First-principles data

crystal & case & theory & remark & conduction-band offset from the electrode Fermi level (P away from the interface) [eV] & electron barrier Φ$_{e}$ at the interface with positive bound polarization charge [eV] & φ$_{Bp}$ at the interface where P points from the electrode into the film [eV] & hole SBH at the interface on the head side of the polarization vector [eV] \\
\hline
a shorted capacitor of tetragonal (P4mm) BaTiO3 (001) between RuO2-ended SrRuO3(001) electrodes & 17 cation planes thick, ending in BaO, cubic perovskite SrRuO3 strained to fit the film, abrupt single-domain model, with Pb in place of all the outermost cations at its top interface, polarized toward the top interface & PBEsol with a finer k-mesh on r2SCAN+rVV10 geometries & the same calculation in HSE06 missed its lab check; sensitive to spin; a band edge may be pinned at the Fermi level & 0.80 & 0.14 & 1.01 & 1.67 \\
short-circuited metal-ferroelectric-metal capacitor with (001)-oriented Pca21 ZrO$_{2}$ and NiAl(110) electrodes & MFM stack with abrupt interfaces, single-domain FE of 8 cation layers, CsCl-type NiAl strained to the FE lattice, P counted from nonpolar cubic fluorite & RPBE on r2SCAN+rVV10 geometries & the same calculation in HSE06 missed its lab check; the electrode is strained by up to 7.8%; an electrode reconstructed & 1.27 & 0.92 & 2.70 & 3.05 \\
short-circuited TaC(111)/Al$_{0.67}$Sc$_{0.33}$N(0001)/TaC(111) capacitor with a wurtzite film and Ta-terminated electrodes & 8-cation-layer film, minority cations ordered in zigzag chains, NaCl-type TaC electrodes strained to the film's lattice, monodomain, sharp interfaces & HSE06 band edges on the r2SCAN+rVV10 line-up & this method missed its lab check; carriers spilled into the film in r2SCAN+rVV10, so barriers and fields reflect a pinned band edge, not the interface & 1.22 & -0.02 & 2.61 & 3.85 \\
a shorted capacitor of polar (Pca21) Hf0.5Zr0.5O2 (111) between Ru(0001) electrodes & 6 cation planes thick, ordered alloy, hcp Ru strained to fit the film, abrupt single-domain model, polarization counted from cubic fluorite, with Si in place of all the outermost cations at its top interface, polarized toward the top interface & HSE06 band edges on the r2SCAN+rVV10 line-up & this method missed its lab check; the film became distorted at an interface & 2.28 & 2.75 & 3.36 & 2.89 \\
a shorted capacitor of wurtzite Al0.67Sc0.33N (0001) between Ti-ended TiN(111) electrodes & 8 cation planes thick, ordered alloy with zigzag chains of the rarer cation, at -1% biaxial strain, rock-salt TiN strained to fit the film, abrupt single-domain model & LDA on r2SCAN+rVV10 geometries & the same calculation in HSE06 missed its lab check; the electrode is strained by up to 6.5% & 0.62 & 1.60 & 2.36 & 1.38 \\
a shorted capacitor of tetragonal (P4mm) BaTiO3 (001) between Co-ended CoAl(001) electrodes & 17 cation planes thick, ending in BaO, CsCl-type CoAl strained to fit the film, abrupt single-domain model & HSE06 band edges on the r2SCAN+rVV10 line-up & this method missed its lab check; sensitive to spin; carriers spilled into the film in r2SCAN+rVV10, so barriers and fields reflect a pinned band edge, not the interface & 0.94 & 0.18 & 2.38 & 3.14 \\
tetragonal (P4mm) BaTiO$_{3}$(001) sandwiched between short-circuited Pt(001) electrodes & 17 cation planes with TiO$_{2}$ outermost, ε$_{biaxial}$ = -3%, Pt in the fcc structure strained to the film's in-plane cell, sharp-interface monodomain model & PBEsol with a finer k-mesh on r2SCAN+rVV10 geometries & the same calculation in HSE06 missed its lab check; a band edge is near the Fermi level in r2SCAN+rVV10, so carriers may spill into the film & 0.51 & -0.05 & 1.37 & 1.93 \\
short-circuited VN(111)/AlN(0001)/VN(111) capacitor with a wurtzite film and V-terminated electrodes & 8 cation layers, mismatch taken up by straining the rock-salt VN, abrupt interfaces, no domain walls & PBEsol with a finer k-mesh on r2SCAN+rVV10 geometries & the same calculation in HSE06 missed its lab check; the electrode is strained by up to 5.6%; an electrode reconstructed & 1.29 & 2.51 & 2.97 & 1.75 \\
a shorted capacitor of polar (Pca21) HfO2 (001) between V(110) electrodes & 8 cation planes thick, bcc V strained to fit the film, abrupt single-domain model, polarization counted from cubic fluorite & r2SCAN+rVV10 & the same calculation in HSE06 missed its lab check & 1.36 & 0.99 & 3.59 & 3.96 \\
zero-bias MIM junction of FE Hf$_{0.5}$Zr$_{0.5}$O$_{2}$(001) (Pca2_1) with W(110) on both sides & thickness 8 cation layers, ordered alloy, bcc-W strained to the film's in-plane lattice, single domain, abrupt interfaces, cubic fluorite as the polarization reference, top interface enriched by 1/2 O per outermost cation, polarization pointing down & PBEsol on r2SCAN+rVV10 geometries & the same calculation in HSE06 missed its lab check & 1.43 & 1.61 & 2.61 & 2.43 \\
short-circuited NbN(111)/Al$_{0.75}$Y$_{0.25}$N(0001)/NbN(111) capacitor with a wurtzite film and Nb-terminated electrodes & 8-cation-layer film, minority cations ordered in zigzag chains, NaCl-type NbN electrodes strained to the film's lattice, monodomain, sharp interfaces & PBEsol on r2SCAN+rVV10 geometries & the same calculation in HSE06 missed its lab check; the electrode is strained by up to 7.4%; an electrode reconstructed & 0.64 & 0.91 & 2.09 & 1.82 \\
short-circuited NbN(111)/AlN(0001)/NbN(111) capacitor with a wurtzite film and N-terminated electrodes & 8 cation layers, mismatch taken up by straining the rock-salt NbN, abrupt interfaces, no domain walls & LDA on r2SCAN+rVV10 geometries & the same calculation in HSE06 missed its lab check; an electrode reconstructed & 3.75 & 2.92 & 0.54 & 1.37 \\